DFT results

Task: estimate the r2SCAN + spin-orbit coupling result for orthorhombic La2S3 (space group Pnma, no. 62).
Answer: VB spin splitting 0.00 meV, VB spin-splitting coefficient α 0.00 eV Å, energy separation of the spin-split conduction bands 0.00 meV and conduction-band spin-splitting coefficient α 0.00 eV Å

Task: estimate the r2SCAN + spin-orbit coupling result for monoclinic CaSb2F8 (space group C2/m, no. 12).
Answer: VB spin splitting 0.00 meV, VB spin-splitting coefficient α 0.00 eV Å, energy separation of the spin-split conduction bands 0.00 meV and conduction-band spin-splitting coefficient α 0.00 eV Å

Q: What does r2SCAN + spin-orbit coupling give for tetragonal Na2USiO6 (space group I41/acd, no. 142)?
A: The VB spin splitting is 0.00 meV, the VB spin-splitting coefficient α is 0.00 eV Å, the energy separation of the spin-split conduction bands is 0.00 meV and the conduction-band spin-splitting coefficient α is 0.00 eV Å.

Task: estimate the r2SCAN + spin-orbit coupling result for monoclinic RbCrUO6(NO3) (space group P21/c, no. 14).
Answer: VB spin splitting 0.00 meV, VB spin-splitting coefficient α 0.00 eV Å, energy separation of the spin-split conduction bands 0.00 meV and conduction-band spin-splitting coefficient α 0.00 eV Å

Q: What does r2SCAN + spin-orbit coupling give for orthorhombic LiYO2 (space group Pnma, no. 62)?
A: The VB spin splitting is 0.00 meV, the VB spin-splitting coefficient α is 0.00 eV Å, the energy separation of the spin-split conduction bands is 0.00 meV and the conduction-band spin-splitting coefficient α is 0.00 eV Å.

Task: estimate the r2SCAN + spin-orbit coupling result for cubic CsAt (space group Pm-3m, no. 221).
Answer: VB spin splitting 0.00 meV, VB spin-splitting coefficient α 0.00 eV Å, energy separation of the spin-split conduction bands 0.00 meV and conduction-band spin-splitting coefficient α 0.00 eV Å

Task: estimate the r2SCAN + spin-orbit coupling result for monoclinic SrPtH3 (space group C2/c, no. 15).
Answer: VB spin splitting 0.00 meV, VB spin-splitting coefficient α 0.00 eV Å, energy separation of the spin-split conduction bands 0.00 meV and conduction-band spin-splitting coefficient α 0.00 eV Å

Q: What does r2SCAN + spin-orbit coupling give for C20H12N2O8 (space group P-1)?
A: The VB spin splitting is 0.00 meV, the VB spin-splitting coefficient α is 0.00 eV Å, the energy separation of the spin-split conduction bands is 0.00 meV and the conduction-band spin-splitting coefficient α is 0.00 eV Å.